{"compound": "K2VBr6", "space_group": "C2/m", "system": "(001) surface, 17.8 Å film", "method": "r²SCAN+D3(BJ)-ATM", "specific surface energy [J/m2]": 0.2}
{"compound": "ordered Ba₀.₅Sr₀.₂₅Ca₀.₂₅(110) slab", "space_group": "P4mm, No. 99", "system": "10.1 Å film", "method": "PET-OMat-S (machine-learned potential)", "specific surface energy [J/m2]": 0.2}
{"compound": "FePt₂(101) slab", "space_group": "I4/mmm, No. 139", "system": "13.2 Å film", "method": "HSE06 hybrid DFT", "remark": "doubtful: it includes the strain energy of another functional's geometry", "specific surface energy [J/m2]": 1.9}
{"compound": "Au₃GaMg₄(110) slab", "space_group": "P4/mmm, No. 123", "system": "9.3 Å film", "method": "DFT-LDA", "remark": "doubtful: it includes the strain energy of another functional's geometry", "specific surface energy [J/m2]": 1.1}
{"compound": "Hf₂Ni₂Sn(100) slab", "space_group": "P4₂/mnm, No. 136", "system": "14.0 Å film", "method": "MACE-MPA-0 (machine-learned potential)", "specific surface energy [J/m2]": 1.6}
{"compound": "Ba2MnB2O6", "space_group": "C2/m", "system": "(010) surface, 8.0 Å film", "method": "HISS", "remark": "not the ground state; doubtful: it includes the strain energy of another functional's geometry", "specific surface energy [J/m2]": 0.9}
{"compound": "Ru2RhAl3", "space_group": "P4/mmm", "system": "(110) surface, 4.2 Å film", "method": "r²SCAN+D3(BJ)", "specific surface energy [J/m2]": 2.9}
{"compound": "Ba₂NiP(11-20) slab", "space_group": "R3m, No. 160", "system": "6.1 Å film", "method": "r2SCAN meta-GGA", "remark": "doubtful: it includes the strain energy of another functional's geometry", "specific surface energy [J/m2]": 0.5}
{"compound": "Al₅MgSc₄(110) slab", "space_group": "P4/mmm, No. 123", "system": "8.9 Å film", "method": "GGA-PBEsol", "specific surface energy [J/m2]": 1.2}
{"compound": "Mn₄Ti₅W(110) slab", "space_group": "P4/mmm, No. 123", "system": "8.4 Å film", "method": "GGA-PBEsol", "specific surface energy [J/m2]": 2.7}
{"compound": "Al₄CuTi₂(11-20) slab", "space_group": "R3m, No. 160", "system": "7.0 Å film", "method": "vdW-DF3-opt1", "remark": "doubtful: it includes the strain energy of another functional's geometry", "specific surface energy [J/m2]": 1.5}
{"compound": "Li2BaMg2Si2", "space_group": "R-3m", "system": "(10-10) surface, 3.9 Å film", "method": "rMS-RPBEl", "remark": "doubtful: it includes the strain energy of another functional's geometry", "specific surface energy [J/m2]": 0.8}
{"compound": "In₂La₄O(100) slab", "space_group": "I4/mmm, No. 139", "system": "12.2 Å film", "method": "HSE03", "remark": "doubtful: it includes the strain energy of another functional's geometry", "specific surface energy [J/m2]": 0.9}
{"compound": "CoSe₂(001) slab", "space_group": "Fd-3m, No. 227", "system": "9.6 Å film", "method": "HSE06 hybrid DFT", "remark": "doubtful: it includes the strain energy of another functional's geometry", "specific surface energy [J/m2]": 0.9}
{"compound": "Mo3GeSi5", "space_group": "Imm2", "system": "(110) surface, 12.2 Å film", "method": "r²SCAN+SOC", "specific surface energy [J/m2]": 2.5}
{"compound": "Ti5In4Al", "space_group": "P4/mmm", "system": "(101) surface, 11.6 Å film", "method": "DFT-LDA", "remark": "doubtful: it includes the strain energy of another functional's geometry", "specific surface energy [J/m2]": 1.8}